DFT results

We ran a photovoltaic cell's simulation (drift-diffusion, with HSE06's gap and AMSET on r2SCAN's bands) on BaLu2O4 (Pnma) and found that its cell efficiency under the laser at 638 nm is 0.00 %. We ran a photovoltaic cell's simulation (drift-diffusion, with HSE06's gap and AMSET on r2SCAN's bands) on BaTe3 (P-421m) and found that its cell efficiency under the laser at 638 nm is 35.59 %, its fill factor under the laser at 638 nm is 80 %, its short-circuit current per watt under the laser at 638 nm is 490 mA/W and its open-circuit voltage under the laser at 638 nm is 0.91 V. We ran a photovoltaic cell's simulation (drift-diffusion, with HSE06's gap and AMSET on r2SCAN's bands) on half-Heusler TiPdSn and found that its cell efficiency under the laser at 638 nm is 7.6 %, its fill factor under the laser at 638 nm is 59 %, its short-circuit current per watt under the laser at 638 nm is 514 mA/W and its open-circuit voltage under the laser at 638 nm is 0.25 V. When rhombohedral YGa₃S₆ (R3̄) is calculated with a photovoltaic cell's simulation (drift-diffusion, with HSE06's gap and AMSET on r2SCAN's bands), the cell efficiency under the laser at 638 nm is 0.00 %.